Calculated properties

dissociation of adsorbed cyclo[C(CHCH)CHCHCHCH] into cyclo[C(CHC)CHCHCHCH]* and H* on Ru(10-11) / r2SCAN+rVV10//rev-vdW-DF2 (remark: not checked against measurements) / energy change of the surface reaction, each species adsorbed on its own -0.48 eV
pristine Mo(110), reaction Hhfac → C5HF6O2* + H* (by C-H scission; Hhfac = hexafluoroacetylacetone (enol)), 1.12 nm² cell / r2SCAN+rVV10 (remark: not checked against measurements) / ΔE, separated reactants → adsorbed products, annealed surface -3.90 eV